The reaction O-AlEt2* + H2O → O-AlEt(OH)* + C2H6 (co-reactant's ligand exchange; following O-H* + AlEt3 → O-AlEt2* + C2H6; the grafted Al is bonded to one O and one OH of the surface) on hydroxylated (0001) surface of hexagonal La2O3 with 10.0 OH groups per nm² (1.20 nm² supercell) was studied in r²SCAN+rVV10 (remark: this method missed its lab check on barriers; a higher saddle may lie on the way; the barrier may be largely the molecule's release from another site; the saddle covers only a later part of the step), where its E_a from the adsorbed state equals 1.09 eV and its energy of the transition state above the separated reactants equals 0.28 eV.